At the r2SCAN+rVV10 level, the band of the bend of OH bonded to Al (4 modes per cell) at the reacting site before the step O-H* + HfCl4 → O-HfCl3* + HCl on hydroxylated (1-102) face of α-Al2O3 with 4.1 singly coordinated and 4.1 multiply coordinated OH groups per nm² (1.2 nm² cell) (remark: such values missed their lab check in r2SCAN+rVV10) shows a harmonic wavenumber of the band's lowest mode of 755 cm-1 and a harmonic wavenumber of the band's highest mode of 768 cm-1. According to DFT (PBEsol), substitutional Si at the Σ5(310)[001] symmetric tilt grain boundary in fcc Cu (one Si atom per 0.20 nm² of boundary, pulled along its normal at 0 K with the lateral lattice held, 40-site bicrystal 3.6 Å across at its narrowest with boundaries 12 Å apart, strain counted from the clean bicrystal's length, tension positive) (remark: not fully relaxed) has a normal stress (at 15% strain) of 11.1 GPa. At the RPBE on rescaled r2SCAN geometries level, B migration by the interstitial mechanism in Ti2AlN (P63/mmc) (remark: not checked against measurements) shows a migration barrier for diffusion within the (001) plane (without zero-point energy) of 0.95 eV and a migration barrier for diffusion within the (001) plane (with zero-point energy from r2SCAN) of 0.94 eV. According to harmonic transition-state theory on r2SCAN+rVV10//rev-vdW-DF2, MoOI4* → MoI4* + O* on the Si-terminated Mo5Si3(110) surface (remark: the same calculation in rev-vdW-DF2 missed its lab check on barriers; the barrier may be far too high, as the path may not begin at the reactant's lowest pose) has a log10 of the forward rate constant in s⁻¹ (200 °C) of 6.2, a log10 of the forward rate constant in s⁻¹ (300 °C) of 7.4, a log10 of the forward rate constant in s⁻¹ (400 °C) of 8.2, a log10 of the backward rate constant in s⁻¹ (300 °C, per site at unit coverages) of 4.6 and a log10 of the reaction probability per collision from the gas (300 °C) of 0.0. According to r2SCAN with HSE06 band edges, a substitutional Re impurity at the Zn site (Re_Zn) in zinc blende SZn (remark: spin-orbit coupling matters here, and is left out; less sure for a partly filled d or f shell; the host's gap may be too narrow) has a transition level above valence band (+2/+1) of 0.79 eV, a transition level below conduction band (+2/+1) of 2.59 eV, a transition level above valence band (+1/0) of 2.32 eV, a transition level below conduction band (+1/0) of 1.05 eV, a transition level above valence band (0/-1) of 3.24 eV and a transition level below conduction band (0/-1) of 0.14 eV. At the HSE06 hybrid DFT level, Mg on Al's site next to Ti on Al's site in wurtzite AlN (P63mc) (charge -1, spin 1/2, about Cs symmetry, nucleus: Ti with 4 N at 1.90 to 2.09 Å, part of the defect and with the most spin) shows a net spin on the atom (in its Voronoi cell) of 0.874 electrons, a net s spin on the atom (in its PAW sphere) of 0.007 electrons, a net p spin on the atom (in its PAW sphere) of 0.006 electrons and a net d spin on the atom (in its PAW sphere) of 0.825 electrons. At the RPBE-D3//r2SCAN+rVV10 level, aniline adsorbed on Si(111), with one F on each top Si atom (coverage 0.87 per nm², intact) (remark: not checked against measurements; the gap nearly closes, so it's sensitive to the cell and method; an idealized termination) shows an adsorption energy (negative if bound) of -0.29 eV. According to r2SCAN-D4/SMD//B3LYP-D4, the aqueous oxidation of the Si-Ge bond of SiH2(GeH3)-GeH3 (a cluster model of SiGe) by HO2⁻ (no further explicit waters, etchant at 1 mol/L, multistep oxidation) (remark: this method missed its lab check; another path, with a much lower barrier, may be taken instead; with so few waters the barrier may be far off; ωB97M-V's barriers for Ge and SiGe are far above those from measured etch rates) has a Gibbs energy barrier at 25 °C (largest rise from the reactants or any minimum reached first) of 26.1 kJ/mol and a log10 of the Eyring rate per bond in s⁻¹ (25 °C, 1 mol/L of etchant) of 8.2. According to harmonic transition-state theory on optB88-vdW//rev-vdW-DF2, the surface reaction SiI2_ads → SiI_ads + I_ads on Ti5Si3(0001), Si/Ti termination (remark: the same calculation in rev-vdW-DF2 missed its lab check on barriers; the program warned about an electronic state; further bonds break past the saddle) has a log10 of the forward rate constant in s⁻¹ (200 °C) of 2.5, a log10 of the forward rate constant in s⁻¹ (300 °C) of 4.3, a log10 of the forward rate constant in s⁻¹ (400 °C) of 5.6, a log10 of the backward rate constant in s⁻¹ (300 °C, per site at unit coverages) of -3.8 and a log10 of the reaction probability per collision from the gas (300 °C) of 0.0. According to rev-vdW-DF2, the reaction CH4* → CH3* + H* on Si-terminated CoSi2(111) precovered with 5.4 CH3 per nm² (1.12 nm² cell) (remark: the surface itself rearranges) has a C-H distance in the transition state (breaking bond) of 1.42 Å, a magnitude of the transition state's imaginary frequency (rigid slab) of 1286 cm-1, a net Bader charge on the adsorbate in the transition state of -0.31 e and a zero-point correction to the forward barrier of -0.11 eV. At the DD-PBE0 on HSE06 geometries level, a substitutional Al impurity at the Hf site neighboring the Cu interstitial (Al_Hf–Cu_i) in m-HfO2 (charge +1, spin 1/2, about C1 symmetry, nucleus: O with 1 Al at 1.92 Å, 1 Cu at 1.95 Å and 2 Hf at 2.17 to 2.22 Å, 1.95 Å from the atom with the most spin) shows an isotropic ¹⁷O hyperfine coupling a of -40.4 MHz, an axial ¹⁷O hyperfine coupling b (A∥ = a + 2b) of -15.6 MHz, a quadrupole coupling eQVzz/h of ¹⁷O of 3.54 MHz and a net spin on the atom (in its Voronoi cell) of 0.085 electrons. According to r2SCAN meta-GGA, Ta at the Σ3(112)[1-10] symmetric tilt GB in fcc Rh (substituting for Rh, 2.83 solute atoms per nm²) (remark: the solute's site lies off the boundary plane) has a shortest Ta-Rh distance of 2.66 Å, a Bader charge of the Ta solute of 1.63 e and an expansion normal to the boundary, relative to the clean one of 0.05 Å.